Computed values

r²SCANh predicts that Th2CeO6 (Immm) has a calculated energy band gap of 3.05 eV.

DFT-r2SCAN gives MnCoPdNi (Pmm2) (under biaxial strain of +2.25% in the (100) plane) a calculated energy band gap of 0.00 eV.

DFT-PBEsol predicts that BaBiO2Br (I4mm) has a calculated energy band gap of 1.74 eV.

revPBE predicts that Ta3SnS6 (P63/mcm) (-1% biaxial strain in the (0001) plane) has a calculated energy band gap of 0.00 eV.